Calculated properties

Calculations on Hf on Al's site next to a vacancy of Al in wurtzite AlN (P63mc) (charge -2) with DFT (r2SCAN) yield a Bader charge of N (one atom 3.4 Å from the defect's centre) of -2.28 e, a Bader charge of Al (mean over 2 atoms 4.0 Å from the defect's centre) of 2.40 e, a Bader charge of N (one atom 4.2 Å from the defect's centre) of -2.40 e and a Bader charge of Al (mean over 2 atoms 4.2 Å from the defect's centre) of 2.39 e.